Simulation summary

Task: estimate the r2SCAN meta-GGA result for tetragonal Nb2MoRu (P4/mmm).
Answer: DOS within ~0.2 eV of EF 0.405 states/eV per atom, average Fermi velocity 4.287 10⁵ m/s, modulus of rigidity (Hill average) 98.62 GPa, Hill-averaged Young's modulus 260.0 GPa, c11 425.5 GPa and c12 153.3 GPa

Task: estimate the r2SCAN meta-GGA result for C15 YPt2.
Answer: DOS within ~0.2 eV of EF 0.516 states/eV per atom, orientationally averaged unscreened plasma frequency 3.708 eV and directionally averaged resistivity–mean free path product 17.96 10⁻¹⁶ Ω m²

Task: estimate the GGA-PBE result for cubic YAu (Pm-3m) (on the lattice of YRh).
Answer: DOS within ~0.2 eV of EF 0.611 states/eV per atom and average Fermi velocity 6.255 10⁵ m/s

Q: What does GGA-PBEsol give for tetragonal WRuN (P4/nmm) (on the lattice of TaRuN)?
A: The DOS within ~0.2 eV of EF is 0.789 states/eV per atom.